DFT results

## HfPb$_2$O$_4$ [#166]
r2SCAN+U results
mean atomic volume: 16.9 Å3/atom

## VSbO$_4$ [#141]
r²SCAN results
net spin moment: 0.00 Bohr magnetons per atom

## Ag2Al2TeS3 [C2]
r²SCAN results
net spin moment: 0.00 Bohr magnetons per atom

## Ta$_{10}$B$_{10}$Sb [#65]
r2SCAN+rVV10 results
ΔH$_f$: -0.74 eV/atom

## Ge$_6$Si$_6$PS$_{26}$ [#1]
r2SCANh results
theoretical SOC-corrected band gap: 1.52 eV
density: 2.69 g cm⁻³
E$_{compound}$ − E$_{competing}$ phases: 42 meV/atom

## Al$_5$Ag$_2$Ti [#129]
r²SCAN results
G: 68 GPa
E: 170 GPa

## La$_3$KTe$_4$ [#139]
r2SCAN+rVV10 results
net spin moment: 0.00 Bohr magnetons per atom

## MnPdSb4 [P2/m]
r²SCAN results
site magnetic moment (max.): 3.46 μ_B
net magnetization: 0.00 T
absolute DOS spin polarization at E$_F$: 0.00 %
ferromagnetic stabilization energy relative to the lowest competing magnetic order: -78 meV per magnetic atom

## Ca3YSn8P8 [R-3m]
r²SCAN results
density: 4.74 g cm⁻³
E$_{compound}$ − E$_{competing}$ phases: 65 meV/atom
cohesion energy: 3.75 eV/atom
density of states at the Fermi energy: 0.25 per eV per atom

## TiPb$_2$OF$_6$ [#12]
r²SCAN results
mean atomic volume: 14.7 Å3/atom

## Al$_8$GaAu$_3$ [#221]
r²SCAN results
density: 6.72 g cm⁻³
E$_{compound}$ − E$_{competing}$ phases: 0 meV/atom
cohesion energy: 3.85 eV/atom
density of states at the Fermi energy: 0.24 per eV per atom

## Pd$_2$CsAs$_2$ [#62]
r²SCAN results
net spin moment: 0.00 Bohr magnetons per atom